First-principles data

## α-Y, uniaxially strained by +0.75% along [11-20]
LDA results
frequency of the lowest Γ-point optical mode (negative values denote imaginary frequencies): 86.74 cm-1

## TiTa2CN2 [P-3m1]
PBE results
remark: doubtful: it includes the strain energy of another functional's geometry
formation energy from the elements: -1.08 eV atom⁻¹

## Ti2IrNiSi4 [Pm, monoclinic]
PET-OMat-S (machine-learned potential) results
frequency of the lowest Γ-point optical mode (negative values denote imaginary frequencies): 83.05 cm-1

## CdMg3Sn2O8 [Imm2, orthorhombic]
PBEsol results
electron band mass: 0.26 m0

## Mg4VN4 [P-43m, cubic]
PBEsol results
near-Fermi-level density of states (DOS, window half-width ≈ 0.2 eV): 0.333 states/eV per atom
DOS spin polarization near EF: 99.15 %
maximum local spin moment: 0.970 Bohr magnetons

## MnGeVO4 [I2_12_12_1, orthorhombic]
PBE+U results
atomic volume: 11.6 A^3/atom

## Sn2S3Se [Pm]
LDA results
remark: doubtful
harmonic mean of the directional hole effective masses: 0.695 m0

## FeSnP2O8 [P2_1/m, monoclinic]
PBE+U results
atomic volume: 12.8 A^3/atom

## TiCrAlC [P3m1, trigonal], uniaxially strained by +1.5% along [0001]
PBEsol results
near-Fermi-level density of states (DOS, window half-width ≈ 0.4 eV): 0.624 states/eV per atom
strain energy: 2.304 meV atom⁻¹
stress along the uniaxial loading direction (positive for tension): 4.044 GPa

## CuSn4 [Ccce, orthorhombic]
r2SCAN results
atomic volume: 24.0 A^3/atom

## Y4AsO4Cl [P2/m], +1% uniaxial strain along [010]
PBE0@PBE results
theoretical smallest valence-to-conduction band gap at the same k-point: 2.777 eV

## Zn3In [Pm-3m, cubic]
PBEsol results
near-Fermi-level density of states (DOS, window half-width ≈ 0.2 eV): 0.299 states/eV per atom
average electron speed at the Fermi level: 15.59 10⁵ m/s

## MgCoAu [Amm2, orthorhombic], at p = 5 GPa
PBEsol results
magnetic moment per atom: 0.48 μ_B/atom

## wurtzite CdS [P6_3mc, hexagonal]
PBE results
Debye temperature from elastic constants: 218.8 K
observed: Debye temperature 219 K

## VSnS4 [P3m1, trigonal], spin-restricted
LDA results
atomic volume: 18.9 A^3/atom

## Hf2ZrS6 [P-3m1, trigonal]
PBE+D3(BJ) results
atomic volume: 21.6 A^3/atom

## Sn2Ge2SeS2Te [P1, triclinic]
WC results
remark: doubtful: it includes the strain energy of another functional's geometry
energy relative to the Pm ordering with 67% unlike pairs: -0.327 meV atom⁻¹

## KLaZr2O6 [I-42m, tetragonal], +2.4% biaxial strain parallel to (001)
r2SCAN results
electron band mass: 1.28 m0

## KCuWCl6 [F-43m, cubic]
SevenNet-0 (machine-learned potential) results
formation energy from the elements: -0.91 eV atom⁻¹

## SnSi3C4 [P-43m], -2.4% uniaxial strain along [111]
LDA results
a: 4.467 angstrom
ρ_calc: 4.680 g/cm3
⟨dNN⟩: 1.900 angstrom
smallest first-neighbour distance of silicon: 1.872 angstrom
longest Si–neighbour distance in the first coordination sphere: 1.900 angstrom
avg. transverse strain εT: 0.352 %

## GaAlP2 [R3m]
PBE results
atomic volume: 20.9 A^3/atom

## Ni2InSb [P2_1, monoclinic]
LDA results
near-Fermi-level density of states (DOS, window half-width ≈ 0.2 eV): 0.488 states/eV per atom

## beta-Lu2Si2O7
r2SCAN results
Lu-site bond length averaged over the 6 nearest neighbours: 2.231 angstrom

## Na2NiCoAs2 [P-4m2, tetragonal], -1.5% biaxial strain parallel to (110)
PET-OMat-S (machine-learned potential) results
strain energy: 1.852 meV atom⁻¹
mean biaxial stress (tension positive): -1.105 GPa